Computed values

* HfSiO4 [I41/amd], B on Si's site, charge -1, atom: Hf with 8 O at 2.11 to 2.38 Å, 2.8 Å from the defect: PBEsol ΔSCF on r2SCAN geometries (remark: such values missed their lab check, which had only other elements; the frozen core may make Hf's shifts 10 to 20% too large) core-level Hf 4f binding-energy shift (relative to the perfect crystal) -0.48 eV
* monoclinic hafnium oxide [P21/c], H–O complex (H_i–O_i), charge -1, atom: Hf with 8 O at 2.05 to 2.30 Å, 2.2 Å from the defect: r2SCAN ΔSCF (remark: such values missed their lab check, which had only other elements; the frozen core may make Hf's shifts 10 to 20% too large) core-level Hf 4f binding-energy shift (relative to the perfect crystal) -0.32 eV, initial-state part of the Hf 4f shift (relative to the perfect crystal) -0.28 eV, final-state (screening) part of the Hf 4f shift (relative to the perfect crystal) -0.04 eV